Computed values

| Crystal | Space group | Case | Functional | Remark | Cell parameter along the c axis [Å] | Calculated density [g/cc] | Mean NN distance [Å] | Shortest Nb–X distance (X in the first shell) [Å] | Longest Nb–neighbour distance in the first coordination sphere [Å] | (10-10) out-of-plane strain [%] |
|---|---|---|---|---|---|---|---|---|---|---|
| NbCrSe2 | P-6m2 | (10-10) in-plane biaxial strain of -1% | DFT-PBEsol | not the ground state | 8.171 | 6.272 | 2.454 | 2.557 | 2.565 | 0.543 |